First-principles data

| Compound | Space group | Theory | Atomic volume [A^3/atom] |
|---|---|---|---|
| TaAuZn$_{2}$ | Fm-3m | DFT (r2SCAN) | 15.5 |